Calculated properties

compound	space group	case	method	remark	effective mass of electrons [m_0]
LaCu2InO4	C2/m	-	DFT-PBE	-	0.52
Sc3B2Al3N8	Pm	-	WC	-	0.45
monoclinic ordered GeS0.5Se0.5	P21/m	-	revPBE	-	0.26
orthorhombic MgSn3O4	Pmm2	-	DFT (LDA)	-	0.39
Sn2Ge2Se2STe	Pm	-	rSCAN	doubtful	0.22
HfZrS4	P2/m	sheet, 2 layers	vdW-DF-cx	doubtful	0.41
3R-molybdenum diselenide	-	2D sheet, 1L	DFT (LDA)	-	0.55
orthorhombic GeSi2O6	C222	-	DFT-PBEsol	-	0.54